- Hf2 In1 Sc4 Tl1 (P4/mmm), (2,2) superlattice: r²SCAN volume 22.9 Å³ per atom
- Cu4 Ge1 Se6 Ti1 (Cm): r²SCAN mean distance from Se to its 4 nearest neighbours 2.414 Å